crystal, symmetry, case, method, remark, result
monoclinic Cu2SiS3, -, -1.5% (001) biaxial strain, PBEsol, without LO-TO splitting, ω_max(Γ) 554 cm⁻¹
ordered Sn0.4Ge0.6S0.4Se0.6, R3m, -, B1WC, -, calculated electronic band gap 0.53 eV
HfZrTa2Ge2, I4mm, -1% uniaxial strain along [110], MACE-MPA-0 (machine-learned potential), without LO-TO splitting, ω_max(Γ) 228 cm⁻¹
Li3LuSc2Te6, P-31m, -, r²SCAN, -, calculated electronic band gap 0.95 eV